DFT results

NaSc2SbO6 [Cmcm, orthorhombic]; the learned potential PET-MAD, at its own relaxed structure and not DFT's; volume V after geometry optimisation with a machine-learned force field: 14.74 Å³/atom; MLFF-predicted E_form after MLFF relaxation: -2.698 eV atom⁻¹; ML-potential decomposition energy (negative if stable, all structures relaxed with the same potential): 130 meV/atom
Ba2BiCoO6 [Fm-3m, cubic]; the learned potential PET-OMATPES, at its own relaxed structure and not DFT's; volume V after geometry optimisation with a machine-learned force field: 13.82 Å³/atom; MLFF-predicted E_form after MLFF relaxation: -1.951 eV atom⁻¹; ML-potential decomposition energy (negative if stable, all structures relaxed with the same potential): 82 meV/atom
Ba2AuIn [P21/m]; the learned potential PET-MAD, at its own relaxed structure and not DFT's; volume V after geometry optimisation with a machine-learned force field: 37.32 Å³/atom; MLFF-predicted E_form after MLFF relaxation: -0.645 eV atom⁻¹; ML-potential decomposition energy (negative if stable, all structures relaxed with the same potential): 77 meV/atom
ZrCuAs2 [P4/nmm, tetragonal]; the learned potential PET-MAD, at its own relaxed structure and not DFT's; volume V after geometry optimisation with a machine-learned force field: 16.92 Å³/atom; MLFF-predicted E_form after MLFF relaxation: -0.708 eV atom⁻¹; ML-potential decomposition energy (negative if stable, all structures relaxed with the same potential): 15 meV/atom
Pa2NiGe4Sb2 [I4/mmm, tetragonal]; the learned potential PET-OMATPES, at its own relaxed structure and not DFT's; volume V after geometry optimisation with a machine-learned force field: 21.48 Å³/atom; MLFF-predicted E_form after MLFF relaxation: -0.365 eV atom⁻¹; ML-potential decomposition energy (negative if stable, all structures relaxed with the same potential): 119 meV/atom
CaThSi2 [Pmmn, orthorhombic]; the learned potential PET-MAD, at its own relaxed structure and not DFT's; volume V after geometry optimisation with a machine-learned force field: 23.70 Å³/atom; MLFF-predicted E_form after MLFF relaxation: -0.658 eV atom⁻¹; ML-potential decomposition energy (negative if stable, all structures relaxed with the same potential): 29 meV/atom
Sr6Sb2O11 [P1, triclinic]; the learned potential PET-MAD, at its own relaxed structure and not DFT's; volume V after geometry optimisation with a machine-learned force field: 16.11 Å³/atom; MLFF-predicted E_form after MLFF relaxation: -2.621 eV atom⁻¹; ML-potential decomposition energy (negative if stable, all structures relaxed with the same potential): 41 meV/atom
Co2GaGe2 [P-3m1, trigonal]; the learned potential PET-OMATPES, at its own relaxed structure and not DFT's; volume V after geometry optimisation with a machine-learned force field: 13.37 Å³/atom; MLFF-predicted E_form after MLFF relaxation: -0.091 eV atom⁻¹; ML-potential decomposition energy (negative if stable, all structures relaxed with the same potential): 44 meV/atom
K2Li3LaO4 [P-1]; the learned potential PET-MAD, at its own relaxed structure and not DFT's; volume V after geometry optimisation with a machine-learned force field: 14.71 Å³/atom; MLFF-predicted E_form after MLFF relaxation: -2.175 eV atom⁻¹; ML-potential decomposition energy (negative if stable, all structures relaxed with the same potential): 60 meV/atom
V3Cu11Sb2 [P4mm, tetragonal]; the learned potential PET-OMATPES, at its own relaxed structure and not DFT's; volume V after geometry optimisation with a machine-learned force field: 13.10 Å³/atom; MLFF-predicted E_form after MLFF relaxation: 0.028 eV atom⁻¹; ML-potential decomposition energy (negative if stable, all structures relaxed with the same potential): 101 meV/atom
Ba5NiCuAg3 [Cmc21, orthorhombic]; the learned potential PET-OMATPES, at its own relaxed structure and not DFT's; volume V after geometry optimisation with a machine-learned force field: 34.05 Å³/atom; MLFF-predicted E_form after MLFF relaxation: -0.200 eV atom⁻¹; ML-potential decomposition energy (negative if stable, all structures relaxed with the same potential): 34 meV/atom
KTh4As4Te [R-3m, rhombohedral]; the learned potential PET-MAD, at its own relaxed structure and not DFT's; volume V after geometry optimisation with a machine-learned force field: 29.83 Å³/atom; MLFF-predicted E_form after MLFF relaxation: -1.369 eV atom⁻¹; ML-potential decomposition energy (negative if stable, all structures relaxed with the same potential): 167 meV/atom
YNbSi [P4/nmm]; the learned potential PET-MAD, at its own relaxed structure and not DFT's; volume V after geometry optimisation with a machine-learned force field: 20.72 Å³/atom; MLFF-predicted E_form after MLFF relaxation: -0.698 eV atom⁻¹; ML-potential decomposition energy (negative if stable, all structures relaxed with the same potential): -6 meV/atom